Simulation summary

With RPBE, we obtain for N segregant at the Σ3 (112)[1-10] STGB in bcc W (one solute atom per 0.74 nm²) (remark: the same calculation in r2SCAN missed its lab check) a min E_seg vs. interstitial solute in bulk W (E_seg < 0: segregation favored) of -1.68 eV.